DFT results

surface reaction CH2C(O)CC(CH)O(ads) + O(ads) → CH2C(O)CC(C)O(ads) + OH(ads) on Mo(110) by rev-vdW-DF2 (remark: not checked against measurements) → reaction energy at infinite separation of the adsorbed species 0.75 eV
the reaction cyclo[C(CH2CH3)CH2CH2CHCHCH]* → cyclo[C(CH2CH3)CH2CHCHCHCH]* + H* on Ru(0001) by r2SCAN+rVV10//rev-vdW-DF2 (remark: not checked against measurements) → reaction energy at infinite separation of the adsorbed species -0.85 eV